Calculations on a neutral Cl vacancy (1-fold site) in MnCl4 (space group P2/c) (30-atom cell) with rVV10 yield a net spin magnetization integrated over the cell of 19 μB and a maximum spin magnetic moment on a single atom of 3.413 μB.
With r2SCAN+rVV10, we obtain for Co(Au) in orthorhombic CaYAuSeTe2 (space group Cmcm) (1 in 6) a net spin magnetization integrated over the cell of 2 μB and a maximum spin magnetic moment on a single atom of 1.865 μB.